DFT results

At the r2SCAN level, Ru-for-Si substitutional defect at the coincidence heterointerface between C54 TiSi2(001) and Ti-terminated TiN(111) (one solute atom per 1.38 nm², matched at 7:19 surface cells, rotated by 4.2°, TiN strained by -3.1% and -3.6%, with a the shortest axis and c the longest) (remark: not checked against measurements; an idealized interface, with no sites tried inside the TiN; may depend strongly on the coverage; the host has moments that may be an artifact; the interface was relaxed in a higher electronic state; the conductor would break within itself first) shows a free-surface segregation energy from a substitutional site in bulk TiSi2 (negative if bound) (solute on the TiN fracture surface) of -0.53 eV.